DFT results

BaNi2Sr in Amm2 by r2SCAN meta-GGA -> resistivity times mean free path along worst axis 43.8 ×10⁻¹⁶ Ω m²
Ta4W3 in R-3m by r2SCAN meta-GGA -> resistivity times mean free path along worst axis 6.78 ×10⁻¹⁶ Ω m²
NbPt4Zr in C2/m by r2SCAN meta-GGA -> resistivity times mean free path along worst axis 21.1 ×10⁻¹⁶ Ω m²
NV2 in Pbcn by r2SCAN meta-GGA -> resistivity times mean free path along worst axis 15.8 ×10⁻¹⁶ Ω m²